[G0W0@r2SCAN, before the exciton] zinc selenide: calculated band gap by G0W0, before the exciton = 2.75 eV
[G0W0@r2SCAN, before the exciton] Li2CdGeS4 (Pmn21): calculated band gap by G0W0, before the exciton = 4.09 eV
[G0W0@r2SCAN, before the exciton] potassium scandium tungstate (P-3m1): calculated band gap by G0W0, before the exciton = 7.01 eV
[G0W0@r2SCAN, before the exciton] magnesium hexafluorotitanate (R-3): calculated band gap by G0W0, before the exciton = 9.40 eV
[G0W0@r2SCAN, before the exciton] NaTlS3 (Cm): calculated band gap by G0W0, before the exciton = 2.33 eV
[G0W0@r2SCAN, before the exciton] Ca3Sn2O7 (Cmc2_1): calculated band gap by G0W0, before the exciton = 5.07 eV
[G0W0@r2SCAN, before the exciton] ordered Mg0.25Hg0.75S (P-43m): calculated band gap by G0W0, before the exciton = 1.44 eV
[G0W0@r2SCAN, before the exciton] ordered Ge0.5Si0.5O2 (I-4): calculated band gap by G0W0, before the exciton = 8.62 eV
[G0W0@r2SCAN, before the exciton] strontium tellurate (P2_1/c): calculated band gap by G0W0, before the exciton = 5.40 eV
[G0W0@r2SCAN, before the exciton] hexagonal zinc metatitanate: calculated band gap by G0W0, before the exciton = 5.12 eV
[G0W0@r2SCAN, before the exciton] In2GeSe (I-42d): calculated band gap by G0W0, before the exciton = 0.31 eV
[G0W0@r2SCAN, before the exciton] chalcopyrite silver gallium telluride: calculated band gap by G0W0, before the exciton = 1.23 eV